DFT results

Crystal; Space group; Theory; Range-separation parameter [Å⁻¹]
Cs2SiSe4; C2/m; a fit to the RPA's screening (on r²SCAN's bands); 1.16
NaCaBeSi2O6F; P212121; a fit to the RPA's screening (on r²SCAN's bands); 1.41
ZrTiO4; P21212; a fit to the RPA's screening (on r²SCAN's bands); 1.44
Ca2MgSi2O7; P-421m; a fit to the RPA's screening (on r²SCAN's bands); 1.41
RaGe7N10; Pc; a fit to the RPA's screening (on r²SCAN's bands); 1.34
Mg2HgCdSe4; I-42m; a fit to the RPA's screening (on r²SCAN's bands); 1.15
Zn2AlO2N; Cmc21; a fit to the RPA's screening (on r²SCAN's bands); 1.41
Bi2Si3O9; P63/m; a fit to the RPA's screening (on r²SCAN's bands); 1.33